PET-MAD-S 1.6 (machine-learned potential) gives cubic RuPtP in F-43m a shear modulus (Hill average) of 92.93 GPa, a Young's modulus (Hill average) of 246.9 GPa, an elastic constant C11 of 471.4 GPa, an elastic constant C12 of 124.7 GPa, an elastic constant C44 of 59.56 GPa and a Poisson's ratio (Hill average) of 0.329.
DFT-PBEsol predicts that a (11-20) slab of hexagonal CaAuAs in P-6m2 (film 6.5 angstroms in thickness) (remark: doubtful) has a work function of 3.82 eV.
DFT-HSE06 gives a neutral C vacancy (next to 4 Hf and 2 Ta) in Hf2Ta2C3N in Pmmm (32-atom cell) a density of states within about 0.4 eV of the Fermi level of 0.232 states/eV per atom.
r²SCAN+D3(BJ)-ATM+SOC predicts that a (0001) slab of trigonal Hf2CuZn6 in P-3m1 (film 11.1 angstroms in thickness) has a work function of 4.56 eV.
DFT-PBEsol gives the (101) surface of Y4Sc3 in I4/mmm (13.6 Å film) a work function of 3.13 eV.
DFT-HSE06 predicts that the As(Si) defect (site 2 of 2) in orthorhombic Ca2AgSi3 in Fmmm (sublattice concentration 1/12) has a density of states within about 0.4 eV of the Fermi level of 0.194 states/eV per atom.
TASK gives tetragonal ReOCl4 in I4 a largest spin moment on one atom of 0.866 μB.
DFT-PBEsol gives tetragonal LaIr4B4 in P42/n an energy of formation of -0.57 eV/atom.